α-cristobalite SiO2(101) surface with 4.9 single silanol groups per nm², band of the Si-O stretch of OH bonded to Si (mixed with the bend of OH bonded to Si; motion of the slab's own bonds; 5 modes per cell) at the reacting site before the step O-H* + HfCp(NMe2)3 → O-Hf(NMe2)3* + CpH, in-plane cell area of 1.6 nm² by r2SCAN+rVV10 → mean bond length ⟨r⟩ of the stretching bonds 1.630 Å, interatomic force constant along the bond axis, from the Cartesian Hessian 26.4 eV/Å², participation of the named motion in the band 51 %